Compound & Symmetry & Functional & Energy of formation [eV per atom] & experiment \\
\hline
TiGe2 & Cmcm & LDA & -0.51 & - \\
Ca7Ag16PtTe16 & No. 12 & HSEsol & -0.72 & - \\
YUO4 & No. 166 & r2SCAN & -3.79 & - \\
Rb4SrLa2HfO8 & Cmce & r2SCAN+rVV10 & -2.84 & - \\
rock-salt CaTe & Fm-3m & r2SCAN & -1.93 & formation enthalpy -263.6 kJ/mol, or -1.366 eV/atom (B1, 298.15 K) \\
zinc-blende CdTe & F-43m & HSE06 & -0.59 & formation enthalpy -22.1 kcal/mol (zincblende) \\
V2O5 & No. 12 & r2SCAN+D4 & -2.47 & V2O5 (Pmmn): formation enthalpy -370.6 kcal/mol (298.15 K) \\
Mn2Ni3Ga & No. 194 & r2SCAN & -0.29 & - \\